First-principles data

The etch step (*O)3Si(OH) + HF(g) + H2O(g) → (*O)2SiF(OH) + *OH + H2O(g) (HF breaking the Si-O back bond, with H2O as the proton's relay) on hydroxylated α-cristobalite SiO$_2$(101) with 4.9 single silanols per nm² (surface area of 1.63 nm² per cell) was studied in ωB97M-V//r²SCAN+rVV10 (remark: r2SCAN+rVV10 missed its lab check on barriers), where its activation barrier (from the adsorbed state) equals 1.15 eV, its transition-state energy (relative to the separated reactants) equals -0.05 eV and its reverse barrier (from the adsorbed products) equals 0.41 eV.
The reaction Ge2H6(g) → Ge2H5* + H* (dissociative adsorption) at the two atoms of one dimer (bare Si and bare Si) on otherwise Cl-covered Si(001)-2×1 (2.36 nm² cell) was studied in HSE06-D3(BJ)//r²SCAN+rVV10 (remark: r2SCAN+rVV10 missed its lab check on barriers), where its activation barrier (from the adsorbed state) equals 0.29 eV, its transition-state energy (relative to the separated reactants) equals -0.67 eV and its reverse barrier equals 2.23 eV.
The reaction triazole → C2H2N3* + H* (by N-H scission; triazole = 1,2,4-triazole) on clean (0001) facet of Ru (A = 1.01 nm² per cell) was studied in r²SCAN+rVV10 (remark: this method missed its lab check on barriers), where its activation barrier (from the adsorbed state) equals 0.65 eV and its transition-state energy (relative to the separated reactants) equals -0.97 eV.
The reaction C2H4(g) → C2H4* (addition to dangling bonds; one C atom bonds to each site) at two top atoms that surface each other across a trough (bare Si and bare C) on otherwise H-covered 4H-SiC(11$\bar{2}$0) (A = 1.07 nm² per surface cell) was studied in r²SCAN+rVV10 (remark: this method missed its lab check on barriers; no saddle was found), where its activation barrier (from the start of the path) equals 0.00 eV.
The reaction N-H* + Mo(NMe2)4 → N-Mo(NMe2)3* + HNMe2 (Mo(NMe2)4 = tetrakis(dimethylamido)molybdenum) on amorphous Si3N4 with 4.3 NH2 and 4.3 NH per nm² (1.16 nm² cell) was studied in r²SCAN+rVV10 (remark: this method missed its lab check on barriers; its edge-sharing tetrahedra may be unusually reactive; one patch of a glass that a learned potential made; the adsorbed and transition states count from slightly different forms of the surface; the slab has a lower form), where its activation barrier (from the adsorbed state) equals 0.71 eV.
The etch step *TiF + HF(g) → *TiF-F + H (on 1 OH) (HF splitting its H-F bond; once the site has reacted with 1 HF) on bare anatase TiO2(001) (1.28 nm² cell) was studied in rev-vdW-DF2//r²SCAN+rVV10 (remark: not checked against measurements; a barrierless path may exist; a lower path may exist), where its activation barrier (from the adsorbed state) equals 0.87 eV, its transition-state energy (relative to the separated reactants) equals 0.27 eV and its reverse barrier equals 1.06 eV.
Within rev-vdW-DF2//r²SCAN+rVV10, the reaction Ru(tmm)(CO)2* + H2 → Ru(tmm)(CO)2(H2) (which leaves the surface) on AlN(0001), with NH2 on three in four of the top Al atoms and NH3 on the rest, carrying the product of Ru(tmm)(CO)3 → Ru(tmm)(CO)2* + CO (1.00 nm² cell) (remark: not checked against measurements; the polar slab has an unscreened field; the precursor's own reaction is doubtful) is found to have an activation barrier (from the adsorbed state) of 0.77 eV, a transition-state energy (relative to the separated reactants) of 0.69 eV, a reaction energy (from the separated reactants to the adsorbed products) of -0.04 eV, a reaction energy (from the separated reactants to the separated products) of 0.40 eV and a desorption energy of the gaseous product of 0.43 eV.
The reaction SiH4(g) + Cl* → SiH3* + HCl(g) (exchange with a surface group; the two bonds swap partners) at a surface Ge atom next to Si on Cl-terminated Si(001)-(2×1) (A = 2.36 nm² per surface cell) was studied in r²SCAN+rVV10 (remark: not checked against measurements; a higher saddle may lie on the way; other bonds change too; the saddle covers only a later part of the step), where its activation barrier (from the adsorbed state) equals 1.59 eV, its transition-state energy (relative to the separated reactants) equals 1.46 eV and its reverse barrier (from the adsorbed products) equals 1.13 eV.
The reaction C6H13S* + H* → HexSH at a full inhibitor layer of hexanethiol (bound by HexSH + OH* → C6H13S* + H2O; 4.2 per nm²) on amorphous HfO$_2$ with 6.7×10¹⁴ OH/cm² (A = 1.19 nm² per cell) was studied in HSE06-D3(BJ)//r²SCAN+rVV10 (remark: r2SCAN+rVV10 missed its lab check on layers' densities and losses; one patch of a glass that a learned potential made), where its activation barrier equals 0.50 eV, its reaction energy (to the adsorbed products) equals 0.28 eV, its reaction energy (to the separated products) equals 1.42 eV and its desorption energy of the gaseous product equals 1.14 eV.
Within r²SCAN+rVV10, the reaction Si-O + NH3 → Si-NH2 + H-O of one molecule with one Si-O bond in amorphous-phase Al$_2$SiO$_5$ (one site selected for a low-lying product, d(Si–O) = 1.6 Å, ∠Si–O–Al = 156°, attacked Si with 4 O neighbors, leaving O with 1 Si and 1 Al) (remark: barely checked against measurements; a learned potential made the glass; other bonds change too; probably about 0.2 eV too low, to judge by coupled cluster on molecules; the search is unsure in glasses with a metal; the highest of 3 saddles; includes the molecule's move from another atom, where it may react more easily; a higher saddle may lie on the way) is found to have an activation barrier (from the molecule's lowest state beside the bond) of 2.30 eV.
Within HSE06-D3(BJ)//r²SCAN+rVV10, the reaction Te (adatom) + P (top layer) → Te (top layer) + P (adatom) (an adatom's exchange into the top layer) on clean InP(110) surface (A = 1.47 nm² per surface cell) (remark: not checked against measurements; a lower path may exist) is found to have an activation barrier of 1.65 eV and a reverse barrier of 0.99 eV.
Within ωB97M-V//r²SCAN+rVV10, the etch step *Al + *OH + HF(g) + NH3(g) → *Al-F + H2O(g) + NH3(g) (HF turning OH into H2O, with NH3 as the proton's relay) on OH-covered amorphous Al$_2$O$_3$ (7.2 nm⁻²) (surface area of 1.11 nm² per cell) (remark: not checked against measurements; a barrierless path may exist; one patch of a glass that a learned potential made; the surface is metastable, as it has a lower form) is found to have an activation barrier (from the adsorbed state) of 0.32 eV, a transition-state energy (relative to the separated reactants) of -1.21 eV, a reverse barrier (from the adsorbed products) of 0.49 eV and an overall barrier (largest rise from any state to a later one, desorption included) of 1.07 eV.